Calculated properties

| Crystal | Symmetry | Theory | Calculated Eg [eV] |
|---|---|---|---|
| orthorhombic CN | Pnnm | HSE | 5.2 |